First-principles data

* Cs<sub>2</sub>PdS<sub>2</sub> in Immm: PBEsol V/N 27.9 Å³ per atom
* Al<sub>2</sub>VO<sub>5</sub> in Cmcm: MACE-MPA-0 (machine-learned potential) V/N 10.4 Å³ per atom
* Sr3SSe2 in P-3m1: PET-OMat-S+D3(BJ) (machine-learned potential) V/N 29.0 Å³ per atom
* MgZr<sub>3</sub>Ru<sub>2</sub> in P4/mmm: PBEsol V/N 18.2 Å³ per atom
* Na<sub>2</sub>ZrTeO<sub>6</sub> in R-3: SevenNet-l3i5+D3(BJ) (machine-learned potential) V/N 12.2 Å³ per atom
* Pd<sub>6</sub>Te<sub>5</sub>S in R32: HSE06 V/N 20.5 Å³ per atom
* Ba2ZnSeO6 in Fm-3m: HSE06 V/N 12.6 Å³ per atom
* ZrTa<sub>7</sub>C<sub>4</sub> in P3m1: r2SCAN+SOC V/N 14.1 Å³ per atom
* ordered Hf<sub>3</sub>Te<sub>0.25</sub>S<sub>0.75</sub> in P1: optPBE-vdW V/N 20.1 Å³ per atom
* Zr4Ir4Cu4Al3Ga in P-43m: MACE-MPA-0 (machine-learned potential) V/N 15.8 Å³ per atom
* ZrTi<sub>2</sub>Co<sub>3</sub>Cu<sub>6</sub> in Fmmm: SevenNet-l3i5 (machine-learned potential) V/N 12.9 Å³ per atom
* Zr2PdBi3 in P-4m2: r2SCAN V/N 24.3 Å³ per atom